Simulation summary

crystal	space group	system	method	remark	result
tetragonal Ti2Co4CuRh	P4/mmm	1/1 superlattice	LDA	doubtful	volume per atom 11.3 Å³/atom
monoclinic Mg2ZnCdSSe3	Cm	2/2 superlattice	HSE06	-	density ρ 4.080 g/cc; mean nearest-neighbour (NN) spacing 2.486 Å; unit cell dimension a 15.29 Å; b-axis lattice constant 4.146 Å; lattice parameter c 14.42 Å; conventional unit-cell parameter β 118.1 degrees
orthorhombic Ba2Au2In	Immm	-	PBEsol	-	average DOS within approximately ±0.4 eV of the Fermi level 0.621 states/eV per atom
orthorhombic ZnSiAsP	I212121	1/1 superlattice	PET-OMAD-S+D3(BJ) (machine-learned potential)	-	volume per atom 19.4 Å³/atom